Within r²SCAN+rVV10, TiCl4 on the hydroxylated (001) facet of monoclinic-phase HfO2 bearing 7.6 bridging OH nm⁻² (coverage 0.95 per nm², intact) is found to have a shortest bond length between an Cl atom of the adsorbate and an Hf atom of the surface of 2.68 angstrom, a shortest bond length between an Ti atom of the adsorbate and an O atom of the surface of 1.90 angstrom, a shortest H-bond distance r(H···Cl), surface O-H donor of 2.37 angstrom and a largest Ti-Cl bond length change upon adsorption of 0.241 angstrom.